Simulation summary

| compound | space group | case | functional | remark | highest optical phonon frequency at Γ [cm^-1] |
|---|---|---|---|---|---|
| LuFeSi | Cmcm | - | DFT (PBEsol) | without LO-TO splitting | 359 |
| AlPSSe₃ | P1 | - | MACE-MPA-0+D3(BJ) (machine-learned potential) | without LO-TO splitting | 458 |
| ordered Cs₀.₅Rb₀.₅LiS₀.₅Se₀.₅ | Amm2 | - | PET-MAD-S 1.6+D3(BJ) (machine-learned potential) | without LO-TO splitting | 666 |
| γ-zirconium monohydride | - | +1.6% biaxial strain in the (001) plane, other dimensions held | r2SCAN meta-GGA | without LO-TO splitting | 1276 |